Simulation summary

formula & space group & case & method & remark & result \\
\hline
Au$_{3}$Ag$_{2}$In$_{3}$ & C2/m & tin at the indium position (next to 4 Ag and 6 Au), 1 in 9 & DFT (PBEsol) & - & electronic density of states near the Fermi level (within about 0.4 eV) 0.292 states/eV per atom \\
MnFe$_{7}$ & I4/mmm & (100) surface, 7.9 Å film & HISS & - & magnetization M 3.00 μB/atom \\
Zr$_{2}$BTe & P6$_{3}$/mmc & (11$\bar{2}$0) surface, 9.0 Å film & DFT (r2SCAN) & - & calculated band gap 0.00 eV \\
Ti$_{3}$Ni & Pm$\bar{3}$n & hafnium at the titanium position, 1 in 24 & HISS & - & electronic density of states near the Fermi level (within about 0.4 eV) 0.759 states/eV per atom \\
CaCoF$_{4}$ & I4$_{1}$/a & (001) surface, 10.9 Å film & HSEsol & - & calculated band gap 5.09 eV \\
KTiPSe5 & C2/m & (001) surface, 13.1 Å film & DFT-LDA & doubtful: it includes the strain energy of another functional's geometry & surface energy γ 0.10 J/m² \\
Pb$_{3}$O$_{4}$ & P4$_{2}$/mbc & silver at the lead position (6-fold site), 1 in 12 & WC & doubtful: it includes the strain energy of another functional's geometry & substitutional energy 3.35 eV \\
Bi4Se2S & R-3m & neutral B interstitial, 28-atom cell & DFT (r2SCAN) & - & electronic density of states near the Fermi level (within about 0.4 eV) 0.270 states/eV per atom \\